First-principles data

PBEsol+SOC run on α-Ti (P63/mmc) finished: density of states N(E) averaged over approximately EF ± 0.2 eV = 1.167 states/eV per atom, mean Fermi velocity ⟨vF⟩ = 2.643 10⁵ m/s